Simulation summary

crystal  space group  functional  redness a* less yellowness b*
Sr2CoScPO3  P4/nmm, no. 129  r2SCAN  -5
discandium carbide  P-3m1, no. 164  r2SCAN  -8
BaAg2Ge2  I4/mmm, no. 139  r2SCAN  -1
KTlC4  P-3m1, no. 164  r2SCAN  -15